PBEsol predicts that the V$_\text{In}^{×}$ defect (next to 8 Hf and 4 In) in Hf$_{5}$In$_{3}$ in Cmmm (supercell of 32 atoms) has a density of states within about 0.4 eV of the Fermi level of 0.821 states/eV per atom. r2SCAN+rVV10 gives the Hf$_\text{Ca}$ defect in ordered Ba$_{0.5}$Ca$_{0.5}$PtGa in P-3m1 (substituted fraction x = 1/4) a density of states within about 0.4 eV of the Fermi level of 0.579 states/eV per atom. OFR2 gives the C$_\text{i}^{×}$ defect in Co$_{2}$Pt in I4/mmm (supercell of 27 atoms) a density of states within about 0.4 eV of the Fermi level of 0.953 states/eV per atom, a spin polarisation near the Fermi level of -53.95 %, a net spin moment of the cell of 32.02 μB and a largest spin moment on one atom of 1.845 μB. BLYP predicts that ScAg$_{4}$ in I4/m has a density of states within about 0.4 eV of the Fermi level of 0.371 states/eV per atom.